First-principles data

formula & system & functional & remark & result \\
\hline
amorphous MoO$_{3}$ with 4.1 OH/nm² (model of the native oxide on Mo) & reaction Hf(MeCp)2Me2 → C14H19Hf* + H* (by C-H scission; Hf(MeCp)2Me2 = dimethylbis(methylcyclopentadienyl)hafnium), supercell area 1.46 nm², p$_{gas}$ = 10 Pa & transition-state theory on HSE06-D3(BJ)//r2SCAN+rVV10 & r2SCAN+rVV10 missed its lab check on sticking probabilities; a higher saddle may lie on the way; an unconfirmed saddle; an upper limit; one patch of a glass that a learned potential made; other bonds change too; with estimated vibrations & log10 of the net rate per site in s⁻¹, ignoring competing reactions (150 °C) -8.6; log10 of the net rate per site in s⁻¹, ignoring competing reactions (250 °C) -7.3; log10 of the net rate per site in s⁻¹, ignoring competing reactions (350 °C) -6.4; log10 of the net rate per site in s⁻¹, ignoring competing reactions (450 °C) -5.7 \\
distorted cubic TaN(100), bare & HfCl4 adsorbed on a full inhibitor layer of aniline (bound by aniline → C6H6N* + ½ H2; 3.9 per nm²), slab cell with a surface area of 1.54 nm² & optB88-vdW//r2SCAN+rVV10 & not checked against measurements; its electronic state is in doubt; the ideal slab's distortion is peculiar to this cell & molecular adsorption energy (negative if bound) -0.57 eV \\
a-Si$_{3}$N$_{4}$ slab terminated by NH$_{2}$ (4.3 nm⁻²) and NH (4.3 nm⁻²) & Mo(CO)6 adsorbed on a full inhibitor layer of octylphosphonic acid (bound by OctPO3H2 + NH2* → PC8H18O3* + NH3; 4.3 per nm²), supercell area 1.16 nm², p$_{gas}$ = 10 Pa & transition-state theory on r2SCAN+rVV10 & not checked against measurements; one patch of a glass that a learned potential made; the slab has a lower form; with estimated vibrations & log10 of the equilibrium fractional coverage by the intact molecule, ignoring reactions (250 °C) -8.7 \\
W(110)-(2×1)-O (0.5 ML, threefold hollow sites) & HfCl4 adsorbed on a full inhibitor layer of aniline (bound by aniline → C6H6N* + ½ H2; 3.5 per nm²), less one molecule per cell,, supercell area 1.70 nm², p$_{gas}$ = 10 Pa & transition-state theory on r2SCAN+rVV10 & not checked against measurements; the inhibitors move aside, over an unknown barrier; with estimated vibrations & log10 of the equilibrium fractional coverage by the intact molecule, ignoring reactions (250 °C) -5.5 \\
Si$_{0.5}$Ge$_{0.5}$(100) carrying OH on the Si and H on the Ge of each dimer, alternately on either side of the row & reaction Ge-H* + RuO4 → Ge-(RuO4·H)*, slab cell with a surface area of 1.22 nm² & r2SCAN+rVV10 & this method missed its lab check on barriers; a lower, reacted state exists; an electron probably moves on adsorption; its electronic state is in doubt; one random arrangement of the alloy & activation barrier (from the adsorbed state) 0.17 eV \\
bare Si-Co-Si-terminated CoSi$_{2}$(111) surface & reaction C5H14NSi* → CH3* + C4H11NSi* at a full inhibitor layer of (dimethylamino)trimethylsilane (bound by SiMe3(NMe2) → SiC5H14N* + H*; 2.7 per nm²), slab cell with a surface area of 1.10 nm² & transition-state theory on optB88-vdW//r2SCAN+rVV10 & r2SCAN+rVV10 missed its lab check on layers' densities and losses; with estimated vibrations & Arrhenius activation energy of the forward reaction (250 °C) 2.60 eV; log10 of the rate constant of the forward reaction in s⁻¹ (250 °C) -12.1 \\
amorphous HfO$_{2}$ film surface with an areal OH density of 6.7/nm² & H2O adsorbed on a full inhibitor layer of butyltrihydroxysilane (bound by Si(nBu)(OH)3 + OH* → SiC4H11O3* + H2O; 4.2 per nm²), supercell area 1.19 nm², p$_{gas}$ = 10 Pa & transition-state theory on rev-vdW-DF2//r2SCAN+rVV10 & r2SCAN+rVV10 missed its lab check on layers' densities and losses; one patch of a glass that a learned potential made; the reference surface relaxed to a lower form & log10 of the equilibrium fractional coverage by the intact molecule, ignoring reactions (250 °C) -5.0 \\
TiN (100), bare & reaction Y(MeCp)3 → Y(MeCp)2* + MeCp* (Y(MeCp)3 = tris(methylcyclopentadienyl)yttrium) at a full inhibitor layer of aniline (bound by aniline → C6H6N* + ½ H2; 4.5 per nm²), supercell area 1.78 nm², p$_{gas}$ = 10 Pa & transition-state theory on r2SCAN+rVV10 & not checked against measurements; a surface atom is drawn up, over an unknown barrier; from a constrained structure, not a true saddle; its electronic state is in doubt; with estimated vibrations & log10 of the prefactor of the reaction from the adsorbed state in s⁻¹ (250 °C) 12.0; log10 of the rate constant of the reaction from the adsorbed state in s⁻¹ (250 °C) -37.1 \\
amorphous Al$_{2}$O$_{3}$ film surface with an areal OH density of 7.2/nm² & reaction [C4H12NSi]* + Mo(PhEt)2 → [C4H12NSi]Mo(PhEt)* + PhEt (Mo(PhEt)2 = bis(ethylbenzene)molybdenum) at a full inhibitor layer of bis(dimethylamino)dimethylsilane (bound by SiMe2(NMe2)2 + H* → SiC4H12N* + C2H7N; 1.8 per nm²), supercell area 1.11 nm², p$_{gas}$ = 10 Pa & transition-state theory on r2SCAN+rVV10 & not checked against measurements; crowded by its periodic images; from a constrained structure, not a true saddle; one patch of a glass that a learned potential made; the slab has a lower form; with estimated vibrations & log10 of the net rate per site in s⁻¹, ignoring competing reactions (250 °C) -15.5 \\
native oxide of Co metal (wurtzite CoO(0001) model, 5.7 bridging OH groups per nm²) & reaction C6H11O* + H2 → C6H12O + H* at a full inhibitor layer of 3-hexyne (bound by hexyne + H* → C6H11*; 2.8 per nm²), supercell area 1.40 nm², p$_{gas}$ = 10 Pa & transition-state theory on HSE06-D3(BJ)//r2SCAN+rVV10 & r2SCAN+rVV10 missed its lab check on layers' densities and losses & Arrhenius activation energy of the reaction from the adsorbed state (250 °C) 0.94 eV; log10 of the rate constant of the reaction from the adsorbed state in s⁻¹ (250 °C) -0.6; log10 of the reverse rate constant in s⁻¹ (250 °C) 12.9; Arrhenius activation energy of desorption of the gaseous product (250 °C) 0.91 eV; log10 of the rate constant of desorption of the gaseous product in s⁻¹ (250 °C) 10.8; log10 of the reaction probability per collision (250 °C) -14.1 \\
amorphous SiO2 with 4.1 OH per nm² & reaction O-[C3H9Si]* + Mn(iPr-amd)2 → O-Mn(iPr-amd)* + [C3H9Si]iPr-amd (Mn(iPr-amd)2 = bis(N,N'-diisopropylacetamidinato)manganese) at a full inhibitor layer of (dimethylamino)trimethylsilane (bound by SiMe3(NMe2) + H* → SiC3H9* + C2H7N; 2.8 per nm²), 1.45 nm² cell, gas at 10 Pa & transition-state theory on HSE06-D3(BJ)//r2SCAN+rVV10 & not checked against measurements; a higher saddle may lie on the way; an unconfirmed saddle; one patch of a glass that a learned potential made; the slab has a lower form; with estimated vibrations & log10 of the rate constant of the reaction from the adsorbed state in s⁻¹ (250 °C) -26.5 \\
Mo (110), bare & reaction MoF6 → MoF4* + F* + F* at a full inhibitor layer of butylphosphonic acid (bound by BuPO3H2 → PC4H10O3* + ½ H2; 5.9 per nm²), less one molecule per cell,, supercell area 1.54 nm², p$_{gas}$ = 10 Pa & transition-state theory on optB88-vdW//r2SCAN+rVV10 & not checked against measurements; each molecule is taken to wait as the bound ion; from a constrained structure, not a true saddle; its electronic state is in doubt; other bonds change too; the adsorbed precursor is ionized, so this holds only at about one per cell; the reference layer relaxed to a lower form; the top may be a constrained point on the way into the layer; with estimated vibrations & log10 of the rate constant of the reaction from the adsorbed state in s⁻¹ (400 °C) -12.0 \\